Computed values

Crystal	Space group	Case	Functional	Remark	Result
tetragonal Ag2PbSiTe4	I-42m	-	vdW-DF-cx	doubtful: it includes the strain energy of another functional's geometry	ΔH_f -0.01 eV/atom
trigonal TiTa2Mo6	P-31m	-	PBEsol	-	Voigt–Reuss–Hill shear modulus 91.61 GPa; Hill-averaged Young's modulus 244.2 GPa; elastic constant C11 368.6 GPa; elastic constant C12 168.8 GPa; elastic constant C13 200.9 GPa; elastic constant C33 316.8 GPa
tetragonal double perovskite Sr2GaSbO6	-	-	MACE-MPA-0 (machine-learned potential)	-	ΔH_f -2.38 eV/atom
orthorhombic In2GaAsP2	Imm2	-	r2SCAN	-	ΔH_f -0.41 eV/atom
rhombohedral VNbMoP3	R3	-	PET-MAD-S 1.6 (machine-learned potential)	-	Voigt–Reuss–Hill shear modulus 127.2 GPa; Hill-averaged Young's modulus 309.5 GPa; elastic constant C11 288.2 GPa; elastic constant C12 95.89 GPa; elastic constant C13 119.2 GPa; elastic constant C33 426.1 GPa
HfAuLi2	F-43m	on the lattice of HfAuZn2	PBEsol	-	calculated bandgap 0.00 eV
CsRb2Cl3	P-3m1	-	N12	without LO-TO splitting	maximum zone-center phonon frequency (no LO-TO splitting) 152 cm-1
monoclinic Y3Zn2CdIn6	C2/m	+2% strain applied along the [010] axis	HSE06	-	calculated bandgap 0.00 eV
Ti3PtB4	Pmmm	-	HSE06	doubtful: it includes the strain energy of another functional's geometry	ΔH_f -1.10 eV/atom
orthorhombic Co2Sn3Pb	Fmm2	pressurized to 6 GPa	HISS+SOC	-	V/N 17.1 Å^3/atom
CdPtSn2O6	Cmmm	-	HISS	-	V/N 12.3 Å^3/atom
trigonal In6NP2As3	P3m1	-1% biaxial strain parallel to (0001)	r2SCAN	-	out-of-plane strain normal to (0001) 0.596 %